With r²SCAN + spin-orbit coupling, we obtain for SnBS3 [P21/c] a undoped Seebeck coefficient with scattering by density of states (900 K) of -1039 μV/K.
Calculations on S on O's site in Sn2O3 [R-3] (in the growth that favours it most) with r²SCAN+rVV10 with HSE06 band edges yield a formation energy with Fermi level at valence band top (charge +1) of 0.26 eV.
Calculations on hole transport in 3R-calcium digermanide with HSE06 + spin-orbit coupling yield a Seebeck coefficient at 300 K (doping 1e+18 per cm³) of -23 μV/K, a Seebeck coefficient at 300 K (doping 1e+19 per cm³) of -23 μV/K, a Seebeck coefficient at 300 K (doping 1e+20 per cm³) of -22 μV/K and a Seebeck coefficient at 300 K (doping 1e+21 per cm³) of 8 μV/K.
With r²SCAN + spin-orbit coupling, we obtain for Co₃YB₂ [P6/mmm] a magnetic anisotropy constant of 0.14 MJ/m³ and a magnetic anisotropy energy of 0.019 meV per magnetic atom.